DFT results

hexagonal InFeO3 (pressurized to 12 GPa) was studied in WC (remark: not the ground state), where its net magnetic moment equals 0.5 μB per atom. Within HSE06, NbVTa2 (space group #225) is found to have a volume of 17 Å³ per atom. AgGaSiSe4 (space group #82) was studied in r2SCAN, where its static dielectric constant equals 9. SOI2 (space group P21/m) was studied in HSE06+D3(BJ) (remark: without LO-TO splitting), where its highest zone-center phonon frequency equals 1216 cm⁻¹. VNbO5 (space group P4/nmm) was studied in HSE06+D3, where its density equals 3.891 g/cm³, its mean distance to the nearest neighbour equals 1.762 Å, its lattice constant a equals 6.717 Å and its mean distance from the Nb site to its 4 nearest neighbours equals 1.836 Å. Within r2SCAN+D3(BJ), LaIrH6 (space group #166) ((11-20)-plane biaxial strain: -1.2%) is found to have a calculated band gap of 2.9 eV. In2GaAs2Sb (space group #164) (strained +2.25% in shear between [0001] and [1-100]) was studied in r2SCAN, where its density of states within about 0.2 eV of the Fermi level equals 0.427 states/eV per atom, its energy relative to the unstrained cell equals 1.502 meV/atom and its shear stress equals 0.856 GPa. Within r2SCAN, Sr2Ru4SiGe3 (space group Amm2) is found to have a volume of 19 Å³ per atom.